Calculated properties

Formula & Symmetry & Method & Result \\
\hline
hexagonal K$_{3}$ErSi$_{2}$O$_{7}$ & P6$_{3}$/mcm, hexagonal & r²SCAN & electric field gradient (EFG) V$_{zz}$ at silicon nuclei 2.66 ×10²¹ V/m²; electric field gradient asymmetry η at the silicon nucleus 0.19 \\
Ta2VPtN & P4/mmm & r²SCAN & electric field gradient (EFG) V$_{zz}$ at tantalum nuclei -28.7 ×10²¹ V/m²; electric field gradient asymmetry η at the tantalum nucleus 0.65; Ta quadrupolar coupling constant C$_{Q}$ (absolute value) 2199 MHz; highest ν$_{NQR}$(Ta) 450 MHz; electric field gradient (EFG) V$_{zz}$ at vanadium nuclei -5.66 ×10²¹ V/m²; electric field gradient asymmetry η at the vanadium nucleus 0.00 \\
SrNi2(PO4)2·2H2O & C2/m & r²SCAN+U & electric field gradient (EFG) V$_{zz}$ at strontium nuclei -3.61 ×10²¹ V/m²; electric field gradient asymmetry η at the strontium nucleus 0.81; Sr quadrupolar coupling constant C$_{Q}$ (absolute value) 26.6 MHz; highest ν$_{NQR}$(Sr) 4.19 MHz; electric field gradient (EFG) V$_{zz}$ at nickel nuclei -1.19 ×10²¹ V/m²; electric field gradient asymmetry η at the nickel nucleus 0.61 \\
Sr2CoGe2O7 & P-421m & r²SCAN+U & electric field gradient (EFG) V$_{zz}$ at strontium nuclei -6.48 ×10²¹ V/m²; electric field gradient asymmetry η at the strontium nucleus 0.18; Sr quadrupolar coupling constant C$_{Q}$ (absolute value) 47.8 MHz; highest ν$_{NQR}$(Sr) 7.94 MHz; electric field gradient (EFG) V$_{zz}$ at cobalt nuclei 2.37 ×10²¹ V/m²; electric field gradient asymmetry η at the cobalt nucleus 0.00 \\
tetragonal Mg$_{5}$Sn$_{4}$Bi intermetallic & P4/mmm, tetragonal & r²SCAN & electric field gradient (EFG) V$_{zz}$ at bismuth nuclei -36.3 ×10²¹ V/m²; electric field gradient asymmetry η at the bismuth nucleus 0.00; Bi quadrupolar coupling constant C$_{Q}$ (absolute value) 371 MHz; highest ν$_{NQR}$(Bi) 61.8 MHz \\
monoclinic BaAg$_{2}$Bi$_{2}$ intermetallic & P2$_{1}$/m, monoclinic & r²SCAN+rVV10 & electric field gradient (EFG) V$_{zz}$ at barium nuclei 2.27 ×10²¹ V/m²; electric field gradient asymmetry η at the barium nucleus 0.23; Ba quadrupolar coupling constant C$_{Q}$ (absolute value) 12.9 MHz; highest ν$_{NQR}$(Ba) 6.53 MHz \\
hexagonal Zr$_{4}$InC$_{2}$S & P-6m2, hexagonal & r²SCAN & electric field gradient (EFG) V$_{zz}$ at sulfur nuclei 2.78 ×10²¹ V/m²; electric field gradient asymmetry η at the sulfur nucleus 0.00; S quadrupolar coupling constant C$_{Q}$ (absolute value) 4.67 MHz; highest ν$_{NQR}$(S) 2.34 MHz \\
orthorhombic Cs$_{2}$CdBr$_{3}$Cl & Immm, orthorhombic & r²SCAN+rVV10 & electric field gradient (EFG) V$_{zz}$ at chlorine nuclei 11.4 ×10²¹ V/m²; electric field gradient asymmetry η at the chlorine nucleus 0.12; Cl quadrupolar coupling constant C$_{Q}$ (absolute value) 22.6 MHz; highest ν$_{NQR}$(Cl) 11.3 MHz \\
trigonal actinium gallium aluminum hydride AcGaAlH & P3m1, trigonal & r²SCAN & electric field gradient (EFG) V$_{zz}$ at actinium nuclei 8.60 ×10²¹ V/m²; electric field gradient asymmetry η at the actinium nucleus 0.00; electric field gradient (EFG) V$_{zz}$ at gallium nuclei 0.11 ×10²¹ V/m²; electric field gradient asymmetry η at the gallium nucleus 0.00; Ga quadrupolar coupling constant C$_{Q}$ (absolute value) 0.454 MHz; highest ν$_{NQR}$(Ga) 0.227 MHz \\
orthorhombic Li$_{2}$In intermetallic & Cmcm, orthorhombic & r²SCAN & electric field gradient (EFG) V$_{zz}$ at indium nuclei 4.66 ×10²¹ V/m²; electric field gradient asymmetry η at the indium nucleus 0.20; In quadrupolar coupling constant C$_{Q}$ (absolute value) 87.0 MHz; highest ν$_{NQR}$(In) 14.5 MHz \\
tetragonal TaNb$_{2}$Ga intermetallic & P4/mmm, tetragonal & r²SCAN & electric field gradient (EFG) V$_{zz}$ at tantalum nuclei 6.54 ×10²¹ V/m²; electric field gradient asymmetry η at the tantalum nucleus 0.00; Ta quadrupolar coupling constant C$_{Q}$ (absolute value) 502 MHz; highest ν$_{NQR}$(Ta) 108 MHz; electric field gradient (EFG) V$_{zz}$ at niobium nuclei 2.41 ×10²¹ V/m²; electric field gradient asymmetry η at the niobium nucleus 0.00 \\
monoclinic La$_{2}$Ir$_{2}$Zn$_{3}$ intermetallic & C2/m, monoclinic & r²SCAN & electric field gradient (EFG) V$_{zz}$ at lanthanum nuclei -8.57 ×10²¹ V/m²; electric field gradient asymmetry η at the lanthanum nucleus 0.58; La quadrupolar coupling constant C$_{Q}$ (absolute value) 42.7 MHz; highest ν$_{NQR}$(La) 8.82 MHz \\
monoclinic HfAg$_{9}$ intermetallic & C2/m, monoclinic & r²SCAN & electric field gradient (EFG) V$_{zz}$ at hafnium nuclei -9.70 ×10²¹ V/m²; electric field gradient asymmetry η at the hafnium nucleus 0.92; Hf quadrupolar coupling constant C$_{Q}$ (absolute value) 790 MHz; highest ν$_{NQR}$(Hf) 154 MHz \\
AcZnIO6 & P312 & r²SCAN & electric field gradient (EFG) V$_{zz}$ at iodine nuclei 0.42 ×10²¹ V/m²; electric field gradient asymmetry η at the iodine nucleus 0.00; I quadrupolar coupling constant C$_{Q}$ (absolute value) 6.98 MHz; highest ν$_{NQR}$(I) 2.10 MHz; electric field gradient (EFG) V$_{zz}$ at oxygen nuclei 13.7 ×10²¹ V/m²; electric field gradient asymmetry η at the oxygen nucleus 0.24 \\
monoclinic SrCa$_{4}$Ag intermetallic & P2$_{1}$/m, monoclinic & r²SCAN & electric field gradient (EFG) V$_{zz}$ at strontium nuclei -0.85 ×10²¹ V/m²; electric field gradient asymmetry η at the strontium nucleus 0.03; Sr quadrupolar coupling constant C$_{Q}$ (absolute value) 6.28 MHz; highest ν$_{NQR}$(Sr) 1.05 MHz; electric field gradient (EFG) V$_{zz}$ at silver nuclei 2.38 ×10²¹ V/m²; electric field gradient asymmetry η at the silver nucleus 0.87 \\
trigonal cesium lanthanum magnesium bromide CsLaMgBr$_{6}$ & P-31c, trigonal & r²SCAN+rVV10 & electric field gradient (EFG) V$_{zz}$ at bromine nuclei -8.29 ×10²¹ V/m²; electric field gradient asymmetry η at the bromine nucleus 0.76; Br quadrupolar coupling constant C$_{Q}$ (absolute value) 61.8 MHz; highest ν$_{NQR}$(Br) 33.8 MHz \\
monoclinic strontium ytterbium iodide SrYbI$_{4}$ & P2/m, monoclinic & r²SCAN+rVV10 & electric field gradient (EFG) V$_{zz}$ at strontium nuclei 1.23 ×10²¹ V/m²; electric field gradient asymmetry η at the strontium nucleus 0.82; Sr quadrupolar coupling constant C$_{Q}$ (absolute value) 9.07 MHz; highest ν$_{NQR}$(Sr) 1.43 MHz; electric field gradient (EFG) V$_{zz}$ at ytterbium nuclei 2.10 ×10²¹ V/m²; electric field gradient asymmetry η at the ytterbium nucleus 0.33 \\
HfAl7 & Fm-3m & r²SCAN & electric field gradient (EFG) V$_{zz}$ at hafnium nuclei 0.00 ×10²¹ V/m² \\
monoclinic CsHgHF$_{6}$ & Cm, monoclinic & r²SCAN & electric field gradient (EFG) V$_{zz}$ at cesium nuclei 2.14 ×10²¹ V/m²; electric field gradient asymmetry η at the cesium nucleus 0.62; Cs quadrupolar coupling constant C$_{Q}$ (absolute value) 0.178 MHz; highest ν$_{NQR}$(Cs) 0.037 MHz; electric field gradient (EFG) V$_{zz}$ at hydrogen nuclei 1.80 ×10²¹ V/m²; electric field gradient asymmetry η at the hydrogen nucleus 0.05 \\
monoclinic thallium chromium protactinium oxide TlCr$_{2}$PaO$_{8}$ & C2/m, monoclinic & r²SCAN & electric field gradient (EFG) V$_{zz}$ at thallium nuclei -8.72 ×10²¹ V/m²; electric field gradient asymmetry η at the thallium nucleus 0.20; electric field gradient (EFG) V$_{zz}$ at chromium nuclei -7.09 ×10²¹ V/m²; electric field gradient asymmetry η at the chromium nucleus 0.12; Cr quadrupolar coupling constant C$_{Q}$ (absolute value) 25.7 MHz; highest ν$_{NQR}$(Cr) 12.9 MHz \\
3R-Nb$_{2}$CS$_{2}$ & - & r²SCAN+rVV10 & electric field gradient (EFG) V$_{zz}$ at niobium nuclei -2.93 ×10²¹ V/m²; electric field gradient asymmetry η at the niobium nucleus 0.00; Nb quadrupolar coupling constant C$_{Q}$ (absolute value) 22.7 MHz; highest ν$_{NQR}$(Nb) 3.78 MHz; electric field gradient (EFG) V$_{zz}$ at carbon nuclei 0.19 ×10²¹ V/m²; electric field gradient asymmetry η at the carbon nucleus 0.01 \\
tetragonal lanthanum rhodium gallium germanide La$_{2}$Rh$_{3}$GaGe$_{4}$ & P-4m2, tetragonal & r²SCAN & electric field gradient (EFG) V$_{zz}$ at lanthanum nuclei 4.81 ×10²¹ V/m²; electric field gradient asymmetry η at the lanthanum nucleus 0.88; La quadrupolar coupling constant C$_{Q}$ (absolute value) 23.9 MHz; highest ν$_{NQR}$(La) 4.70 MHz; electric field gradient (EFG) V$_{zz}$ at gallium nuclei -4.70 ×10²¹ V/m²; electric field gradient asymmetry η at the gallium nucleus 0.00 \\
orthorhombic C$_{4}$H$_{8}$O$_{8}$V & Aea2, orthorhombic & r²SCAN+U+rVV10 & electric field gradient (EFG) V$_{zz}$ at vanadium nuclei 0.47 ×10²¹ V/m²; electric field gradient asymmetry η at the vanadium nucleus 0.63; V quadrupolar coupling constant C$_{Q}$ (absolute value) 0.591 MHz; highest ν$_{NQR}$(V) 0.121 MHz \\
monoclinic La$_{2}$RhAg$_{2}$ intermetallic & C2/m, monoclinic & r²SCAN & electric field gradient (EFG) V$_{zz}$ at rhodium nuclei -10.6 ×10²¹ V/m²; electric field gradient asymmetry η at the rhodium nucleus 0.45 \\
monoclinic sodium actinium aluminum hydride Na$_{2}$AcAlH$_{8}$ & P2/m, monoclinic & r²SCAN & electric field gradient (EFG) V$_{zz}$ at aluminum nuclei 3.20 ×10²¹ V/m²; electric field gradient asymmetry η at the aluminum nucleus 0.35; Al quadrupolar coupling constant C$_{Q}$ (absolute value) 11.4 MHz; highest ν$_{NQR}$(Al) 3.33 MHz \\
MgSn2O2(PO4)2 & Fdd2 & r²SCAN & electric field gradient (EFG) V$_{zz}$ at phosphorus nuclei 2.04 ×10²¹ V/m²; electric field gradient asymmetry η at the phosphorus nucleus 0.67 \\
Cs3IBr & P21/m & r²SCAN+rVV10 & electric field gradient (EFG) V$_{zz}$ at iodine nuclei -1.10 ×10²¹ V/m²; electric field gradient asymmetry η at the iodine nucleus 0.59; I quadrupolar coupling constant C$_{Q}$ (absolute value) 18.3 MHz; highest ν$_{NQR}$(I) 5.17 MHz; electric field gradient (EFG) V$_{zz}$ at bromine nuclei 0.52 ×10²¹ V/m²; electric field gradient asymmetry η at the bromine nucleus 0.93 \\
orthorhombic cesium sodium iodide Cs$_{3}$Na$_{2}$I$_{5}$ & Immm, orthorhombic & r²SCAN+rVV10 & electric field gradient (EFG) V$_{zz}$ at sodium nuclei 0.43 ×10²¹ V/m²; electric field gradient asymmetry η at the sodium nucleus 0.95; Na quadrupolar coupling constant C$_{Q}$ (absolute value) 1.09 MHz; highest ν$_{NQR}$(Na) 0.621 MHz \\
orthorhombic LaInPo$_{2}$ & Amm2, orthorhombic & r²SCAN+rVV10 & electric field gradient (EFG) V$_{zz}$ at lanthanum nuclei 1.67 ×10²¹ V/m²; electric field gradient asymmetry η at the lanthanum nucleus 0.19; La quadrupolar coupling constant C$_{Q}$ (absolute value) 8.29 MHz; highest ν$_{NQR}$(La) 1.77 MHz; electric field gradient (EFG) V$_{zz}$ at indium nuclei -11.6 ×10²¹ V/m²; electric field gradient asymmetry η at the indium nucleus 0.49 \\
monoclinic Ag$_{3}$SbI$_{2}$F$_{6}$ & C2/m, monoclinic & r²SCAN & electric field gradient (EFG) V$_{zz}$ at antimony nuclei 1.76 ×10²¹ V/m²; electric field gradient asymmetry η at the antimony nucleus 0.08; Sb quadrupolar coupling constant C$_{Q}$ (absolute value) 23.1 MHz; highest ν$_{NQR}$(Sb) 6.93 MHz; electric field gradient (EFG) V$_{zz}$ at iodine nuclei 20.9 ×10²¹ V/m²; electric field gradient asymmetry η at the iodine nucleus 0.57 \\
Ti2PtZn & I4/mmm & r²SCAN & electric field gradient (EFG) V$_{zz}$ at titanium nuclei 1.26 ×10²¹ V/m²; electric field gradient asymmetry η at the titanium nucleus 0.00; Ti quadrupolar coupling constant C$_{Q}$ (absolute value) 7.53 MHz; highest ν$_{NQR}$(Ti) 1.61 MHz; electric field gradient (EFG) V$_{zz}$ at zinc nuclei -3.95 ×10²¹ V/m²; electric field gradient asymmetry η at the zinc nucleus 0.00 \\
orthorhombic La$_{3}$YAl$_{2}$ intermetallic & Pmc2$_{1}$, orthorhombic & r²SCAN & electric field gradient (EFG) V$_{zz}$ at yttrium nuclei 1.67 ×10²¹ V/m²; electric field gradient asymmetry η at the yttrium nucleus 0.30 \\